DFT results

We ran r2SCAN+rVV10 on SiH(NMe2)3 adsorbed on Ru(0001), with a quarter layer of O in hcp hollows (2×2) (associative (non-dissociative) adsorption at 0.99 nm⁻²) (remark: at best metastable, as a reacted form is lower in r2SCAN+rVV10) and found that its shortest bond from adsorbate H to surface Ru is 2.02 Å, its largest change in Si–H bond distance upon adsorption is 0.192 Å, its largest change in C–H bond distance upon adsorption is 0.035 Å and its largest change in Si–N bond distance upon adsorption is -0.015 Å.

We ran PBE0-D3(BJ) on r2SCAN+rVV10 geometries on the reaction Si-Si + NH3 → Si-NH2 + H-Si of one molecule with one Si-Si bond in hydrogenated amorphous SiC with 42 atomic percent hydrogen (simulated as Si40C44H60) (for cleavage of one typical 2.21 Å bond between the Si under attack (bound to 1 H, 2 C, 1 Si) and the departing Si (bound to 3 C, 1 Si, at 88°, 100° and 115° to that bond)) (remark: the glass is a bond-switching model) and found that its calculated Γ-point band gap of the cell before the molecule is introduced is 4.32 eV and its calculated band gap Eg of the simulation cell (Γ point, pre-reactive complex) is 4.30 eV.

We ran HSE on the N–vacancy pair moving on the Si sublattice in diamond cubic Si (space group Fd-3m, no. 227) (path: the lowest for long-range travel, charge -1) and found that its Em is 3.03 eV.

When an adlayer of ZrCp on Si-terminated ZrSi2(021) (axes c < a < b) (in-plane cell area 1.53 nm²) is calculated with RPBE//rev-vdW-DF2 (remark: not checked against measurements; lies above a mixture of thinner and denser layers in rev-vdW-DF2), the average formation energy per adsorbed species at 4.6 per square nanometre, referred to solid zirconium and the gases CH4 and H2 is 5.58 eV.

We ran r2SCAN+rVV10//rev-vdW-DF2 on H* on F-precovered, Si-terminated tetragonal MoSi2(112) (16.9 F/nm²) (in-plane cell area 1.24 nm²) (remark: the same calculation in rev-vdW-DF2 missed its lab check on clean surfaces; the surface itself rearranges; may include a further rebuilding of the surface) and found that its formation energy referenced to gas-phase H2 is -0.11 eV and its ΔE_ads relative to the clean surface (positive = weaker adsorption) is 0.51 eV.

We ran r2SCAN+rVV10 on one Ir atom on free-standing monolayer h-BN with a single B vacancy, at 6% biaxial tension (at the transition state for crossing the sheet) and found that its d⊥ from the sheet mid-plane is 0.00 Å, its net Bader charge of Ir is 0.93 e, its m_Hirshfeld(Ir) is 0.00 Bohr magnetons, its net spin moment is 0 Bohr magnetons, its distance of closest approach between Ir and N atoms is 1.87 Å and its ΔE_def(sheet) is 0.35 eV.

We ran binary-encounter-Bethe (BEB) theory on Hartree-Fock orbitals with an ωB97M-V threshold on gaseous SiHCl2I (name: dichloroiodosilane) (remark: not checked against measurements) and found that its Maxwellian electron-impact ionization rate coefficient at Te = 2 eV is 4.3e-16 m³/s, its Maxwellian electron-impact ionization rate coefficient at Te = 3 eV is 3.5e-15 m³/s, its Maxwellian electron-impact ionization rate coefficient at Te = 5 eV is 2.2e-14 m³/s and its Maxwellian electron-impact ionization rate coefficient at Te = 10 eV is 1.1e-13 m³/s.

When the reaction O-Si(nPr)Cl2* + H → O-Si(nPr)Cl* + HCl (ligand's removal by a hydrogen atom; following O-H* + Si(nPr)Cl3 → O-Si(nPr)Cl2* + HCl; the grafted Si is bonded to one O of the surface) on hydroxylated α-cristobalite SiO2(101) with 4.9 single silanols per nm² (A = 1.63 nm² per surface cell) is calculated with ωB97M-V//r2SCAN+rVV10 with a CCSD(T) cluster correction (remark: not checked against measurements), the energy barrier measured from the adsorbed state is 0.97 eV, the transition state energy with respect to the isolated reactants is 0.97 eV, the reverse barrier from the adsorbed products is 0.78 eV and the effective energy barrier including the desorption step (largest climb from any state to any later state) is 0.97 eV.

When cleavage of iodine from surface-bound AlFI3, with AlFI2 and I both staying adsorbed, on Al3Ti(110) terminated by aluminum is calculated with RPBE//rev-vdW-DF2 (remark: this method puts whole depositions too far uphill), the ΔE_rxn (species adsorbed separately) is -0.69 eV.

When Ni5Al3 (space group Cmmm) (0.2 at.% excess Al, with the a axis shorter than b) is calculated with RPBE + transition-state theory with r2SCAN vibrations (remark: the same calculation in r2SCAN missed its lab check on diffusion in compounds; a lower path may exist), the activation energy for net-transport (non-tracer) diffusion of whole formula units along the c axis at 300 °C is 2.62 eV, the log10 Dc of whole formula units (Dc in cm²/s, net transport along c, not tracer) at 100 °C is -35.9, the log10 Dc of whole formula units (Dc in cm²/s, net transport along c, not tracer) at 300 °C is -24.1 and the log10 Dc of whole formula units (Dc in cm²/s, net transport along c, not tracer) at 400 °C is -20.7.

We ran rev-vdW-DF2 on Sb in place of one Al atom 4.4 Å below the Al/Ir-terminated IrAl(110) surface (remark: this method missed its lab check on pure metals) and found that its substitution energy of Sb for Al (Sb referenced to gas-phase SbH3 minus 3/2 H2, Al to solid Al) is 2.32 eV.

We ran PBEsol ΔSCF on HSE06 geometries on a Si atom (bonded to 3 O at 1.62 to 1.68 Å and 1 C at 1.85 Å; 2.6 Å from the defect's centre; 0.9 Å into the amorphous SiO2 from the interface at the C face (000-1) of 4H-SiC) at an O vacancy (charge -1; spin moment 1 μB; 1.7 Å into the amorphous SiO2 from the interface at the C face (000-1) of 4H-SiC) in a stack of 4H-SiC slab with SiO2-covered polar surfaces (remark: atoms' shifts narrowly missed their lab check; one small model of the interface; the mean of any spin-split line; the frozen core made Si's shifts 12% too large in test molecules; includes this model's interface dipole) and found that its Si 2p binding energy minus its average over interior sites of the 4H-SiC without the defect is 1.19 eV.